Calculated properties

We ran HSE06 hybrid DFT on orthorhombic hafnium indium nitride Hf₃InN (space group Cmcm, orthorhombic) and found that its theoretical band gap E_g is 0.0 eV.

When Al2CO (space group P-4m2) (+1.5% biaxial strain in the (001) plane) is calculated with HSE06 hybrid DFT, the theoretical band gap E_g is 2.2 eV.

When tetragonal Ta-W-Mo compound TaW₂Mo₃ (space group P4/mmm, tetragonal) is calculated with HSE06 hybrid DFT, the theoretical band gap E_g is 0.0 eV.

We ran HSE06 hybrid DFT on CsRbV2N4 (space group F-43m) (+2% uniaxial strain along [110], other dimensions held) and found that its theoretical band gap E_g is 1.2 eV.